Computed values

Crystal, Symmetry, System, Functional, Remark, Highest optical phonon frequency at Γ [1/cm]
MgLaCu2, "Fm-3m, no. 225", "(111) biaxial strain, ε = +3.6%", PET-OMAD-S (machine-learned potential), without LO-TO splitting, 232
Ag2SiS3, "Cc, no. 9", uniaxial [010] strain of -3%, DFT (PBEsol), without LO-TO splitting, 565
yttrium orthoaluminate (YAlO3), "Pnma, no. 62", at a pressure of 9 GPa, DFT (r2SCAN), without LO-TO splitting, 784
CdCN2, R-3m, -1% biaxial strain in the (0001) plane, DFT (r2SCAN), without LO-TO splitting, 2052
CsRbCd2As2, P-3m1, -, DFT (PBEsol), without LO-TO splitting, 188
TaZn7, "Fm-3m, no. 225", -, PET-OMat-S (machine-learned potential), without LO-TO splitting, 201
KNaMg2Si4O10F2, "C2/m, no. 12", "-4.5% [100] uniaxial strain, lateral dimensions fixed", DFT (r2SCAN), without LO-TO splitting, 1166
Sb2S2Se, "R-3m, no. 166", at a pressure of 3 GPa, CHGNet 0.3.0+D3(BJ) (machine-learned potential), doubtful: it relaxed to a cell whose proportions differ from the given one's by over 8%; without LO-TO splitting, 329